First-principles data

| compound | symmetry | case | method | electron affinity [eV] |
|---|---|---|---|---|
| (11-20) CdPbSeTe surface | R3m, no. 160 | 4.4 Å thick film | DFT-LDA | 3.41 |